Calculated properties

WC predicts that SrGaAlTe$_{2}$S$_{2}$ (space group Pnc2, No. 30) has a SrGaAlTe$_{4}$–SrGaAlS$_{4}$ mixing energy (P4/nbm endmembers as reference) of 45.67 meV per atom.